Simulation summary

orthorhombic inverse perovskite Sr$_{3}$SiO(001) surface (3.5 Å slab) was studied in AM05 (remark: doubtful: it includes the strain energy of another functional's geometry), where its surface energy equals 0.84 J/m2.

Li$_{6}$P$_{2}$Te$_{7}$Se (Pm) was studied in r²SCAN, where its S-wave velocity of the polycrystalline material equals 1.441 km/s and its Debye temperature Θ$_{D}$ from the average sound velocity equals 156.4 K.